DFT results

Formula & Symmetry & Functional & λ at the reflectance dip [nm] & Reflectivity at the dip wavelength [%] \\
\hline
Mg3Zn2Ga & Cmmm & r²SCAN & 490 & 71 \\
Ge$_6$Ir$_7$Tm$_4$ & Im$\bar{3}$m & r²SCAN & 400 & 47 \\
O$_5$Sc$_4$ & I4/m & r²SCAN & 410 & 2 \\
Au$_2$BiSb$_2$ & R$\bar{3}$m & r2SCAN+rVV10 & 530 & 57 \\
CuGaNiZn & F$\bar{4}$3m & r²SCAN & 560 & 28 \\
Mg3V2Al18 & Fd-3m & r²SCAN & 600 & 65 \\
Hf$_4$Ir$_7$Si$_6$ & Im$\bar{3}$m & r²SCAN & 650 & 46 \\
Pd4SnSe8 & F-43m & r²SCAN & 480 & 37 \\